Computed values

Task: estimate the HSE06-D3(BJ)//r2SCAN+rVV10 result for the etch step (*O)2SiF2 + HF(g) + H2O(g) → (*O)SiF3 + *OH + H2O(g) (HF breaking the Si-O back bond, with H2O as the proton's relay) on OH-terminated a-SiO2, 4.1 OH/nm² (bonded neighbors of one Si in the initial state: F (1.58 Å), F (1.58 Å), O (1.59 Å), O (1.61 Å), lateral cell area 1.45 nm²) (remark: not checked against measurements; a better way to the gas may need less; one patch of a glass that a learned potential made; one site of one small amorphous model; the reference surface relaxed to a lower form; the surface is metastable, as it has a lower form).
Answer: energy of the desorbed gaseous product relative to its adsorbed state 0.70 eV